First-principles data

IrHf7 [I4/mmm] was studied in GGA-PBEsol, where its compression modulus equals 128 GPa.

Within MACE-MPA-0 (machine-learned potential), W4Ti [I4/m] is found to have a compression modulus of 293 GPa.

IrGe [P213] was studied in MACE-MPA-0 (machine-learned potential), where its compression modulus equals 214 GPa.

Sc2HfO2 [Immm] was studied in MACE-MPA-0 (machine-learned potential), where its compression modulus equals 158 GPa.

BaSrCa3Te5 [Cm] was studied in r²SCAN, where its compression modulus equals 36 GPa.

TaAl3 [Pm-3m] was studied in PET-OMAD-S (machine-learned potential), where its compression modulus equals 121 GPa.

KLiSe [P-6m2] was studied in GGA-PBEsol, where its compression modulus equals 24 GPa.

Ga4AgRu2 [I4/mmm] was studied in PET-OMat-S (machine-learned potential), where its compression modulus equals 125 GPa.

Within SevenNet-l3i5 (machine-learned potential), Ag2KPSe4 [I-42m] is found to have a compression modulus of 27 GPa.

Within GGA-PBEsol, Al4Zn3La2Ag [P-4m2] is found to have a compression modulus of 81 GPa.

Hf4GeSi [I422] was studied in GGA-PBEsol, where its compression modulus equals 146 GPa.

Within r²SCAN, Cr5Al4Si [P4/mmm] is found to have a compression modulus of 140 GPa.

In3CuSb2S2 [P-4m2] was studied in LDA, where its compression modulus equals 58 GPa.

Within GGA-PBEsol, PdKCsGe2 [P-6m2] is found to have a compression modulus of 19 GPa.

Within GGA-PBEsol, Ba4Ge2SeS7 [P1] is found to have a compression modulus of 31 GPa.

Pd3NbMg2 [P4/mmm] was studied in GGA-PBEsol, where its compression modulus equals 133 GPa.